First-principles data

PBE predicts that BaCu (space group P6_3/mmc) has a lattice parameter a of 4.494 Å, a c-axis lattice parameter of 16.65 Å, a D_calc of 4.581 g/cc, an average nearest-neighbor distance ⟨d_NN⟩ of 2.965 Å, a minimum first-shell coordination distance d_min of Ba of 3.335 Å and a distance from barium to the furthest atom in its first coordination sphere of 3.335 Å. Measurements on BaCu (P63/mmc) find a = 4.499, c = 16.25 Å.

r²SCAN predicts that silicon(IV) oxide (space group Pccn) (+3% biaxial strain in the (100) plane) has a lattice parameter a of 4.587 Å, a b-axis lattice constant of 8.307 Å, a c-axis lattice parameter of 8.846 Å, a D_calc of 2.368 g/cc, an average nearest-neighbor distance ⟨d_NN⟩ of 1.622 Å and a minimum first-shell coordination distance d_min of Si of 1.620 Å. In experiments on unstrained SiO2 (amorphous), the density is 2.27 g/cm³ (300 K).

PBEsol gives a sheet of HfVS4 a lattice parameter a of 3.401 Å, a b-axis lattice constant of 5.903 Å, an average nearest-neighbor distance ⟨d_NN⟩ of 2.407 Å and an out-of-plane distance between the outermost atoms of 2.970 Å.

r²SCAN gives WHf2SiO8 (space group Pm) a lattice parameter a of 4.684 Å, a b-axis lattice constant of 2.991 Å, a c-axis lattice parameter of 9.392 Å, a D_calc of 8.794 g/cc, an average nearest-neighbor distance ⟨d_NN⟩ of 1.922 Å and an interaxial angle β in the conventional cell of 90.09 deg.

rev-vdW-DF2 gives PtP2SnSe6 (space group C2) (+0.5% uniaxial strain along [001]) a lattice parameter a of 6.642 Å, a b-axis lattice constant of 11.56 Å, a c-axis lattice parameter of 7.073 Å, a D_calc of 5.373 g/cc, an average nearest-neighbor distance ⟨d_NN⟩ of 2.306 Å and a minimum first-shell coordination distance d_min of Sn of 2.858 Å.

PBE gives pentlandite nonacobalt octasulfide a lattice parameter a of 9.789 Å, a D_calc of 5.571 g/cc, an average nearest-neighbor distance ⟨d_NN⟩ of 2.144 Å, a minimum first-shell coordination distance d_min of S of 2.095 Å and a distance from sulfur to the furthest atom in its first coordination sphere of 2.335 Å. Experimentally, it has a = 9.928 Å (cubic, Co-rich limit) and a density of 5.34 g/cm³ (pentlandite, X-ray cell).

PBE predicts that Al4GaSb5 (space group Cm) (-1.2% biaxial strain in the (100) plane) has a lattice parameter a of 14.61 Å, a b-axis lattice constant of 4.358 Å, a c-axis lattice parameter of 10.66 Å, a D_calc of 4.393 g/cc, an average nearest-neighbor distance ⟨d_NN⟩ of 2.676 Å and a minimum first-shell coordination distance d_min of Sb of 2.671 Å.

PBEsol gives thorium monosilicide (space group P6_3/mmc) (-1.5% uniaxial strain along [0001]) a lattice parameter a of 5.040 Å, a c-axis lattice parameter of 5.856 Å, a D_calc of 6.705 g/cc, an average nearest-neighbor distance ⟨d_NN⟩ of 2.910 Å, a minimum first-shell coordination distance d_min of Th of 2.910 Å and a distance from thorium to the furthest atom in its first coordination sphere of 2.928 Å. In the lab, unstrained ThSi (Pnma) shows a density of 8.962 g/cm³ (X-ray).

PBE gives GaAl3O6 (space group R3) (-3% uniaxial strain along [0001]) a lattice parameter a of 4.902 Å, a c-axis lattice parameter of 12.85 Å, a D_calc of 4.596 g/cc, an average nearest-neighbor distance ⟨d_NN⟩ of 1.880 Å, a minimum first-shell coordination distance d_min of Al of 1.872 Å and a distance from aluminum to the furthest atom in its first coordination sphere of 1.986 Å.

LDA predicts that W2MoSi6 (space group C222) (-3.6% biaxial strain in the (010) plane) has a lattice parameter a of 4.397 Å, a b-axis lattice constant of 8.094 Å, a c-axis lattice parameter of 6.332 Å, a D_calc of 9.316 g/cc, an average nearest-neighbor distance ⟨d_NN⟩ of 2.464 Å and a minimum first-shell coordination distance d_min of Si of 2.456 Å.

PBEsol predicts that LaYCF (space group R3m) has a lattice parameter a of 3.603 Å, a c-axis lattice parameter of 18.37 Å, a D_calc of 6.242 g/cc and an average nearest-neighbor distance ⟨d_NN⟩ of 2.492 Å.

PBEsol predicts that Sn5Ge3 (space group P-43m) has a lattice parameter a of 6.223 Å, a D_calc of 5.593 g/cc, an average nearest-neighbor distance ⟨d_NN⟩ of 2.681 Å, a minimum first-shell coordination distance d_min of Sn of 2.668 Å and a distance from tin to the furthest atom in its first coordination sphere of 2.778 Å.

PBE predicts that WV3O8 (space group Pmmm) has a lattice parameter a of 2.865 Å, a b-axis lattice constant of 6.574 Å, a c-axis lattice parameter of 6.665 Å, a D_calc of 6.146 g/cc, an average nearest-neighbor distance ⟨d_NN⟩ of 1.945 Å and a minimum first-shell coordination distance d_min of W of 1.926 Å.

r²SCAN predicts that C2TaTiVW (space group Pm) (+0.75% uniaxial strain along [100]) has a lattice parameter a of 5.247 Å, a b-axis lattice constant of 3.021 Å, a c-axis lattice parameter of 9.494 Å, a D_calc of 10.76 g/cc, an average nearest-neighbor distance ⟨d_NN⟩ of 2.101 Å and a minimum first-shell coordination distance d_min of V of 2.065 Å.

PBEsol predicts that MgTe2Zn (space group R3m) has a lattice parameter a of 4.406 Å, a c-axis lattice parameter of 21.84 Å, a D_calc of 4.678 g/cc and an average nearest-neighbor distance ⟨d_NN⟩ of 2.671 Å.

PBEsol predicts that NbSi2Ti (space group Immm) has a lattice parameter a of 3.537 Å, a b-axis lattice constant of 4.479 Å, a c-axis lattice parameter of 7.504 Å, a D_calc of 5.502 g/cc and an average nearest-neighbor distance ⟨d_NN⟩ of 2.566 Å.

PBE gives a 2D sheet of BiSbSeTe2 a lattice parameter a of 4.286 Å, an average nearest-neighbor distance ⟨d_NN⟩ of 3.003 Å and an out-of-plane distance between the outermost atoms of 7.371 Å.

PBE+D3(BJ) predicts that Mo3WSe8 (space group Pmm2) (+1.5% biaxial strain in the (010) plane) has a lattice parameter a of 3.325 Å, a b-axis lattice constant of 12.65 Å, a c-axis lattice parameter of 5.760 Å, a D_calc of 7.562 g/cc, an average nearest-neighbor distance ⟨d_NN⟩ of 2.537 Å and a minimum first-shell coordination distance d_min of Se of 2.536 Å.

PBE predicts that S2Se3Sn5 (space group R-3m) (-3% uniaxial strain along [100]) has a lattice parameter a of 4.140 Å, a c-axis lattice parameter of 52.26 Å, a D_calc of 5.641 g/cc, an average nearest-neighbor distance ⟨d_NN⟩ of 2.942 Å, a minimum first-shell coordination distance d_min of Se of 2.998 Å and a distance from selenium to the furthest atom in its first coordination sphere of 3.016 Å.

PBEsol predicts that h-HfPRu has a lattice parameter a of 6.368 Å, a c-axis lattice parameter of 3.744 Å, a D_calc of 11.76 g/cc, an average nearest-neighbor distance ⟨d_NN⟩ of 2.512 Å, a minimum first-shell coordination distance d_min of Hf of 2.650 Å and a distance from hafnium to the furthest atom in its first coordination sphere of 3.316 Å. When it is measured, a = 6.414, c = 3.753 Å (ordered Fe2P type).

PBEsol predicts that HfO8Sn3 (space group Fmm2) (at 3 GPa) has a lattice parameter a of 6.342 Å, a b-axis lattice constant of 14.68 Å, a c-axis lattice parameter of 14.58 Å, a D_calc of 3.243 g/cc, an average nearest-neighbor distance ⟨d_NN⟩ of 1.903 Å and a Sn-site bond length averaged over the 4 nearest neighbours of 1.910 Å.

PBE gives Bi2Ge2Te5 (space group Cm) a lattice parameter a of 13.84 Å, a b-axis lattice constant of 6.213 Å, a c-axis lattice parameter of 9.754 Å, a D_calc of 6.572 g/cc, an average nearest-neighbor distance ⟨d_NN⟩ of 2.883 Å and an interaxial angle β in the conventional cell of 133.7 deg. As measured, Bi2Ge2Te5 (trigonal, P-3m1) has a density of 7.28 g/cm³ (87 K, calculated from lattice parameters).

PBEsol predicts that GeRu2Si (space group P2_1) (+1.5% uniaxial strain along [100]) has a lattice parameter a of 4.826 Å, a b-axis lattice constant of 4.736 Å, a c-axis lattice parameter of 4.745 Å, a D_calc of 9.275 g/cc, an average nearest-neighbor distance ⟨d_NN⟩ of 2.413 Å and a minimum first-shell coordination distance d_min of Ge of 2.433 Å.

PBEsol predicts that MgO2Zn (space group P-4m2) has a lattice parameter a of 3.238 Å, a c-axis lattice parameter of 9.039 Å, a D_calc of 4.265 g/cc and an average nearest-neighbor distance ⟨d_NN⟩ of 1.971 Å.

PBE+D3(BJ) predicts that Hf2TaS3Se3 (space group P3m1) (-1.2% biaxial strain in the (0001) plane) has a lattice parameter a of 3.527 Å, a c-axis lattice parameter of 17.84 Å, a D_calc of 7.526 g/cc, an average nearest-neighbor distance ⟨d_NN⟩ of 2.550 Å, a minimum first-shell coordination distance d_min of Se of 2.620 Å and a distance from selenium to the furthest atom in its first coordination sphere of 2.647 Å.

PBE predicts that La4NiO8Pd (space group C2/m) (at 3 GPa) (remark: not the ground state) has a lattice parameter a of 13.33 Å, a b-axis lattice constant of 3.905 Å, a c-axis lattice parameter of 7.949 Å, a D_calc of 6.968 g/cc, an average nearest-neighbor distance ⟨d_NN⟩ of 2.126 Å and a minimum first-shell coordination distance d_min of Ni of 1.948 Å.

r²SCAN gives GaS2SbTe (space group Imm2) a lattice parameter a of 7.263 Å, a b-axis lattice constant of 8.891 Å, a c-axis lattice parameter of 9.609 Å, a D_calc of 4.102 g/cc and an average nearest-neighbor distance ⟨d_NN⟩ of 2.441 Å.

PBEsol gives AsBi4IO4 (space group C2/m) (+1.5% uniaxial strain along [100]) a lattice parameter a of 13.07 Å, a b-axis lattice constant of 3.889 Å, a c-axis lattice parameter of 8.085 Å, a D_calc of 9.270 g/cc, an average nearest-neighbor distance ⟨d_NN⟩ of 2.457 Å and a minimum first-shell coordination distance d_min of O of 2.236 Å.

r²SCAN predicts that C4Ta3Zr (space group C2/m) (+1% biaxial strain in the (001) plane) has a lattice parameter a of 10.20 Å, a b-axis lattice constant of 4.571 Å, a c-axis lattice parameter of 9.046 Å, a D_calc of 12.07 g/cc, an average nearest-neighbor distance ⟨d_NN⟩ of 2.242 Å and a minimum first-shell coordination distance d_min of C of 2.219 Å.

PBE gives Cd2SSe (space group R3m) a lattice parameter a of 4.287 Å, a c-axis lattice parameter of 21.04 Å, a D_calc of 4.996 g/cc, an average nearest-neighbor distance ⟨d_NN⟩ of 2.598 Å, a minimum first-shell coordination distance d_min of Se of 2.658 Å and a distance from selenium to the furthest atom in its first coordination sphere of 2.684 Å.

PBE predicts that NaCl-type tin monoarsenide has a lattice parameter a of 5.806 Å, a D_calc of 6.571 g/cc and an average nearest-neighbor distance ⟨d_NN⟩ of 2.903 Å. In the lab, it shows a = 5.725 Å (rock salt).

PBEsol gives SnSiC2 (space group P3m1) (-1% uniaxial strain along [0001]) a lattice parameter a of 3.328 Å, a c-axis lattice parameter of 16.25 Å, a D_calc of 5.461 g/cc, an average nearest-neighbor distance ⟨d_NN⟩ of 1.974 Å, a minimum first-shell coordination distance d_min of Sn of 2.089 Å and a distance from tin to the furthest atom in its first coordination sphere of 2.183 Å.